Simulation summary

r²SCAN run on W2SeTe3, sheet (remark: doubtful) finished: valence band maximum below the vacuum level = 5.04 eV
HSE run on NbSeI2, sheet finished: valence band maximum below the vacuum level = 5.83 eV
GGA-PBE run on PtSSe, sheet, under an in-plane biaxial strain of +2% finished: valence band maximum below the vacuum level = 5.87 eV
r²SCAN run on CrVI6, sheet finished: valence band maximum below the vacuum level = 5.83 eV